compound & system & method & remark & migration energy of the substitutional chlorine–copper vacancy complex along [$\bar{1}$01] [eV] & migration energy of the substitutional chlorine–copper vacancy complex along [1$\bar{2}$1] [eV] \\
\hline
Cl diffusion along the coincidence interface of Cu(111) with Al-terminated wurtzite AlN(0001) & 13:9 supercell match, relative rotation 13.9°, with the strain (-2.2% and -2.2%) applied to AlN & r2SCAN meta-GGA & this method missed its lab check; an idealized interface; may depend on the cell's width & 1.37 & 1.37 \\
interfacial diffusion of Cl at the Cu(111)/α-quartz SiO$_2$(0001) coincidence interface with O termination & 4:1 supercell match, relative rotation 0°, with the strain (2.8% and 2.8%) applied to SiO$_2$ & r2SCAN meta-GGA & this method missed its lab check; an idealized interface & 1.74 & 1.74 \\